Within r²SCAN, Dy2Ni2PbSb (P-4m2) is found to have a density of 9.86 g/cm³, an energy above competing phases of 7 meV/atom and a states at Fermi level of 0.72 per eV per atom.

Within r²SCAN, Ti3Ta2N4 (P-3m1) is found to have a mean ε2 of the transitions between bands from 800 to 2500 nm of 38.0, a mean absorption of a small sphere in water from 700 to 1350 nm of 4.6 μm² per μm³ and a mean absorption of a small sphere in water from 400 to 700 nm of 27.7 μm² per μm³.

Hf4TaN4 (I4/m) was studied in r²SCAN, where its formation energy equals -1.63 eV/atom.

Within HSE, Bi3W4P3S8 (P3) is found to have a calculated least direct gap of 1.70 eV.

Within r²SCAN, Co5Te8 (P-3m1) is found to have a shear modulus of 35 GPa and a Young's modulus of 89 GPa.

Within r2SCAN+rVV10, Cs4BeSb2 (R-3m) is found to have a density of 3.78 g/cm³, an energy above competing phases of 2 meV/atom and a cohesive energy of 2.32 eV/atom.

Within r²SCAN, Y2GaAl5 (Cmcm) is found to have a magnetic moment of 0.00 μB/atom.

ScB3 (P6/mmm) was studied in r²SCAN, where its magnetic moment equals 0.00 μB/atom.